DFT results

formula	space group	system	method	remark	result
electron-induced cleavage of a free AlCl₂(NH₂) molecule into neutral AlCl₂, the NH₂⁺ fragment ion and 2 outgoing electrons	-	-	B2GP-PLYP-D3(BJ)//ωB97X-D3(BJ)	not checked against measurements	reaction threshold energy from thermochemistry at 0 K 15.62 eV
amorphous SiO2 with 4.1 OH per nm²	-	reaction WF6 → WF5* + F* at a full inhibitor layer of (dimethylamino)trimethylsilane (bound by SiMe3(NMe2) + H* → SiC3H9* + C2H7N; 2.8 per nm²), 1.45 nm² cell, gas at 10 Pa	transition-state theory on r2SCAN+rVV10	not checked against measurements; from a constrained structure, not a true saddle; includes a rearrangement of the surface; one patch of a glass that a learned potential made; the slab has a lower form; with estimated vibrations	base-10 logarithm of the Arrhenius A factor for reaction from the adsorbed precursor state in s⁻¹ at 400 °C 10.6; log10(k/s⁻¹) from the adsorbed state at 400 °C 5.3
diamond cubic Si	Fd-3m	interstitial C next to interstitial H, charge 0, C1 symmetry, atom: the defect's H, with 1 C as neighbours	DFT (r2SCAN)	-	Einstein frequency along the stiffest axis (all other atoms fixed) 2839 1/cm; single-atom vibrational frequency along the axis of intermediate stiffness with all other atoms frozen 1053 1/cm; lowest vibrational wavenumber from the single-atom partial Hessian (all other atoms frozen) 933 1/cm
gaseous SnMe3(NH2)	-	name: amidotrimethyltin	CCSD(T)//ωB97X-D3(BJ)	not checked against measurements	ionisation energy (vertical) 8.92 eV; IP_ad 8.23 eV
the reaction TaNI4* → TaNI3* + I* on N-terminated ε-TaN(10-11)	-	-	harmonic transition-state theory on r2SCAN+rVV10//rev-vdW-DF2	the same calculation in rev-vdW-DF2 missed its lab check on barriers	log10 of the forward rate constant in s⁻¹ at 200 °C 12.2; log10 of the forward rate constant in s⁻¹ at 300 °C 12.2; log10 of the forward rate constant in s⁻¹ at 400 °C 12.2; common logarithm of the rate constant of the back reaction in s⁻¹ per site, at 300 °C and unit coverages 0.3
amorphous In-Ga-O with In:Ga = 2:1	-	Ga atom (bonded to 4 O at 1.84 to 1.92 Å), sample 2, generated by quenching, no defect introduced	DFT (r2SCAN)	such values missed their lab check; a learned potential made the glass	gallium-71 quadrupolar coupling C_Q 13.6 MHz; quadrupolar asymmetry 0.44
amorphous mixed oxide of indium, gallium and zinc in the atomic proportions 2:2:1	-	O atom (bonded to 2 In, 1 Ga and 1 Zn at 1.88 to 2.25 Å), sample 2, generated by quenching, no defect introduced	DFT (r2SCAN)	such values missed their lab check; a learned potential made the glass	¹⁷O quadrupolar coupling constant C_Q 1.61 MHz; quadrupolar asymmetry 0.18
CH₃NC(CH₃)(O)NCH₃ adsorbed on the Ru(10-15) surface	-	-	RPBE//rev-vdW-DF2	the same calculation in rev-vdW-DF2 missed its lab check	formation energy referenced to gas-phase CH₄, NH₃, H₂O and H₂ 5.76 eV
a bilayer of H-MoSTe (Te-Mo-S from the bottom) on WSe2 sliding from AbA BcB to AbA CaC stacking	-	sites lettered from the bottom, anions in capitals, strained to a common lattice	DFT (LDA)	not checked against measurements	unit-cell parameter 3.271 Å; shift in the vacuum electrostatic potential step, Δ(V_above − V_below) 91.8 mV; 2D ferroelectric polarization (half the magnitude of the out-of-plane dipole change per area on switching) 0.406 pC/m; activation energy for sliding away from AbA CaC stacking 21.53 meV per unit cell; areal energy barrier for lateral sliding out of the AbA CaC stacking order 2.323 meV/Å^2; sliding barrier (out of AbA BcB stacking) 13.57 meV per unit cell
gaseous C6H5Br	-	name: bromobenzene	r2SCAN-D4//ωB97X-D3(BJ)	-	IP_ad 8.67 eV
free pair of neutral rhodium and osmium atoms	-	ΔE = E_pair − ΣE_atom, lowest electronic state identified	scalar-relativistic r2SCAN	not checked against measurements; lacks spin-orbit coupling, which matters here	interaction energy ΔE_int at 1.8 Å 0.028 eV; interaction energy ΔE_int at 2 Å -2.974 eV; interaction energy ΔE_int at 2.2 Å -3.569 eV
surface reaction CH₃N_ads → CH₃_ads + N_ads on CoAl(110), Al/Co termination	-	-	rev-vdW-DF2	not checked against measurements	reaction energy for separately adsorbed reactants and products -0.04 eV
an isolated pair of neutral Br and Hg atoms	-	lowest electronic state found	scalar-relativistic r2SCAN	-	ΔE from the lowest to the next-lowest electronic configuration found at R = 0.35 Å 0.30 eV; ΔE from the lowest to the next-lowest electronic configuration found at R = 0.4 Å 0.44 eV; ΔE from the lowest to the next-lowest electronic configuration found at R = 0.45 Å 0.67 eV; ΔE from the lowest to the next-lowest electronic configuration found at R = 0.5 Å 0.36 eV; ΔE from the lowest to the next-lowest electronic configuration found at R = 0.6 Å 0.90 eV
HfZrO₄ (HZO)	Pc, #7	zirconium-site vacancy (V_Zr), total magnetization (μB): 0 for q = -2, 1 for q = -3, metastable minimum for q = -2	DD-r2SCAN	a lower electronic state was found; one charge is never the lowest (negative U); the host also self-traps holes; from an extrapolated curve; such barriers missed their lab check, and real ones can be far lower	activation barrier for capture of a hole at charge -3, Marcus model 0.19 eV
pristine Ru(0001) compared to β-Si₃N₄(0001) bearing OH (6.0 nm⁻²) and NH (6.0 nm⁻²)	-	initial uptake of tricarbonyl(trimethylenemethane)ruthenium after the inhibitor acetic acid (100 Pa; a full layer wherever it stays), 10 Pa precursor partial pressure	transition-state theory on optB88-vdW//r2SCAN+rVV10 (no better than guessing on published processes)	r2SCAN+rVV10 missed its lab check on sticking probabilities; first steps on ideal surfaces, not a film's selectivity; the slab has a lower form; this approach missed its lab check on selectivity; uptake on Ru(0001) is rough; uptake on hydroxylated Si3N4 may be too low	base-10 logarithm of the Ru(0001)-to-hydroxylated-Si₃N₄ uptake rate ratio at 150 °C -13.7
gas-phase dissociation Nb(OEt)3⁻ → Nb(OEt)2 + OEt⁻	-	-	ωB97M-V//ωB97X-D3(BJ)	not checked against measurements; the ion is at best metastable	0 K dissociation energy 2.65 eV